Simulation summary

| Compound | System | Functional | Remark | Arrhenius activation energy of the reaction from the adsorbed state (250 °C) [eV] | Log10 of the rate constant of the reaction from the adsorbed state in s⁻¹ (250 °C) | Log10 of the reverse rate constant in s⁻¹ (250 °C) | Log10 of the reaction probability per collision (250 °C) |
|---|---|---|---|---|---|---|---|
| F/TiN(111) (1 ML, adsorbed at the next-layer N sites) | reaction F* + HfCp(NMe2)3 → NMe2* + Hf(C5H5)F(NMe2)2 (HfCp(NMe2)3 = (cyclopentadienyl)tris(dimethylamido)hafnium), in-plane cell area 0.93 nm², pressure of the gas 10 Pa | transition-state theory on optB88-vdW//r²SCAN+rVV10 | r2SCAN+rVV10 missed its lab check on sticking probabilities; a lower path may exist; a structure isn't fully relaxed; crowded by its periodic images | 2.57 | -15.5 | -9.0 | -26.4 |